First-principles data

rhodium palladium phosphide RhPdP (P4/nmm)
functional: r2SCAN meta-GGA
Vzz at the Rh nucleus: 0.22 ×10²¹ V/m²
electric field gradient asymmetry η at the rhodium nucleus: 0.00
Vzz at the P nucleus: -3.98 ×10²¹ V/m²
electric field gradient asymmetry η at the phosphorus nucleus: 0.00

lithium calcium neptunium bromide Li₂CaNpBr₈ (P1̄)
functional: r2SCAN+rVV10
m*_DOS (electrons): 8.8 m₀
effective density of states in the conduction band at room temperature: 6.6e+20 cm⁻³
energy of the next same-spin conduction band above the lowest conduction band: 0.00 eV
energy separation to the opposite-spin conduction band minimum: 0.64 eV
hole mass: 12 m₀
valence-band density-of-states effective mass: 6.5 m₀

Pr-Zn compound Pr₃Zn₁₁ (Immm)
functional: r2SCAN meta-GGA
smallest zinc–zinc separation d_min: 2.50 Å
first-neighbor distance r(Pr–Zn): 3.07 Å

barium actinium sulfide Ba₂Ac₂S₅ (Cmce)
functional: r2SCAN+rVV10 shifted to the HSE06 gap
static index of refraction (electronic only): 2.33
ε_inf: 5.42
refractive index at a wavelength of 589 nm: 2.44
long-wavelength birefringence: 0.011
birefringence at a wavelength of 589 nm: 0.017
Abbe's number: 16

SrLaIn (P63/mmc)
functional: r2SCAN meta-GGA
calculated band gap Eg: 0.00 eV

Zn3Mn2Si4O14 (C2/c)
functional: r2SCAN+U
hole eff. mass (c direction): 1.9 m₀

Rb2ThF6 (P-62m)
functional: r2SCAN meta-GGA
electron occupation of the 2p subshell per fluorine atom: 5.6
fluorine 2p band centre (filled states only, valence band top at zero): -1.01 eV

fluorite-type cobaltous fluoride
functional: r2SCAN+U shifted to the HSE06 gap
direct optical absorption onset E_onset at 10 μm⁻¹: 6.89 eV
589 nm absorption coefficient due to k-conserving transitions: 0.00 per μm
theoretical maximum power conversion efficiency of a 0.5 μm thick solar cell from direct absorption: 0.0 %

Y4AuTe2S (P2/m)
functional: r2SCAN+rVV10
11 component of the elastic stiffness tensor in Voigt notation: 119 GPa
12 component of the elastic stiffness tensor in Voigt notation: 41.0 GPa
13 component of the elastic stiffness tensor in Voigt notation: 51.5 GPa
22 component of the elastic stiffness tensor in Voigt notation: 119 GPa
23 component of the elastic stiffness tensor in Voigt notation: 53.8 GPa
33 component of the elastic stiffness tensor in Voigt notation: 104 GPa

Sc₁₀Ge₄N₃ (I4/mmm)
functional: r2SCAN meta-GGA
mean Bader effective charge QB of Sc: 1.51 e
mean Bader effective charge QB of Ge: -2.24 e
mean Bader effective charge QB of N: -2.05 e

magnesium nickel chloride Mg₃NiCl₈ (R3̄m)
functional: r2SCAN+U+rVV10
effective mass of electrons: 5.00 m₀

Hf-Co-Ag compound HfCo₄Ag (F4̄3m)
functional: r2SCAN meta-GGA
Fermi-level density of states g(EF) in the presence of SOC: 1.02 per eV per atom

niobium ruthenium rhodium hydride NbRuRh₂H (P4/mmm)
functional: r2SCAN meta-GGA
first-neighbor distance r(Rh–H): 1.94 Å
first-neighbor distance r(Ru–H): 1.99 Å
first-neighbor distance r(Nb–Ru): 2.74 Å

La2RuIn (Cmcm)
functional: r2SCAN meta-GGA
plasma energy ħω_p: 3.14 eV
√⟨v_F²⟩: 3.35 ×10⁵ m/s
ρ·λ: 19.1 ×10⁻¹⁶ Ω m²
minimum plasma frequency: 1.80 eV
highest plasma frequency ωp in any direction: 3.97 eV
electrical resistivity times electron mean free path (ρ·λ) for transport along the best axis: 13.5 ×10⁻¹⁶ Ω m²

Al8Ge (I4/mmm)
functional: r2SCAN meta-GGA
rigidity modulus: 31.3 GPa
elastic modulus: 84.0 GPa
Poisson's ratio ν: 0.34
density: 3.30 g/cm³
bulk modulus under hydrostatic loading: 88.6 GPa
universal anisotropy index (5G_V/GR + KV/KR − 6): 0.11

palladium gold telluride Pd₄AuTe₈ (R3̄m)
functional: r2SCAN+rVV10
L*: 82
CIELAB a*: 0.00
b* (CIELAB color): 3
CIE 1976 a,b chroma: 3

Bi5S8 (F-43m)
functional: r2SCAN+rVV10
mean Bader effective charge QB of Bi: 1.37 e
mean Bader effective charge QB of S: -0.86 e

C10H20O3S2 (P-1)
functional: r2SCAN+rVV10
energy above the hull (EAH): 162 meV per atom
atomization energy per atom: 4.20 eV/atom
density: 1.40 g/cm³

BaAg4Al6 (P-6m2)
functional: r2SCAN meta-GGA
first-neighbor distance r(Ag–Al): 2.66 Å
first-neighbor distance r(Ba–Ag): 3.44 Å

Mg14TiCu (Amm2)
functional: r2SCAN meta-GGA
partial DOS of Ti 3d states at EF per eV and Ti atom: 1.94
partial DOS of Cu 3d states at EF per eV and Cu atom: 0.077

Fe-Ti-Sn compound Fe₂TiSn (P4/mmm)
functional: r2SCAN meta-GGA
hyperbolic spectral bandwidth Δ(ħω): 0.00 eV
average interband dielectric loss factor ε″ over the 800–2500 nm band: 34

Ca3Au3Ge (C2/m)
functional: r2SCAN meta-GGA
average Bader volume per Ca atom: 14.6 Å³
average Bader volume per Au atom: 33.5 Å³
average Bader volume per Ge atom: 22.9 Å³

Mg2PdSn (P4/mmm)
functional: r2SCAN meta-GGA
real part ε1 of the complex permittivity for 633 nm light: -24
absorptive part ε2 of the complex permittivity for 633 nm light: 9.9

Mn5Si4O14 (P-1)
functional: r2SCAN+U
m*_DOS (electrons): 12 m₀
effective density of states in the conduction band at room temperature: 1e+21 cm⁻³
energy of the next same-spin conduction band above the lowest conduction band: 0.00 eV
valence-band density-of-states effective mass: 17 m₀
effective density of states in the valence band at room temperature: 1.8e+21 cm⁻³
VB1–VB2 splitting in the spin channel of the VBM: 0.01 eV